Calculated properties

La₂Cu₂Sn in Cmmm, no. 65 by r2SCAN meta-GGA -> volume-specific absorption cross-section σ_abs/V of a small sphere in H₂O (400–700 nm) 18 μm²/μm³, volume-specific absorption cross-section σ_abs/V of a small sphere in H₂O (700–1350 nm) 7.3 μm²/μm³
Sc2Zr5Al in Amm2 by r2SCAN meta-GGA -> volume-specific absorption cross-section σ_abs/V of a small sphere in H₂O (400–700 nm) 14 μm²/μm³, volume-specific absorption cross-section σ_abs/V of a small sphere in H₂O (700–1350 nm) 4.3 μm²/μm³
ordered Sr₀.₇₅Ca₀.₂₅Sn₃ in P4/mmm, no. 123 by r2SCAN meta-GGA -> volume-specific absorption cross-section σ_abs/V of a small sphere in H₂O (400–700 nm) 8.9 μm²/μm³, volume-specific absorption cross-section σ_abs/V of a small sphere in H₂O (700–1350 nm) 1.8 μm²/μm³
LaIr2Ge2 in I4/mmm by r2SCAN meta-GGA -> volume-specific absorption cross-section σ_abs/V of a small sphere in H₂O (400–700 nm) 13 μm²/μm³, volume-specific absorption cross-section σ_abs/V of a small sphere in H₂O (700–1350 nm) 6.7 μm²/μm³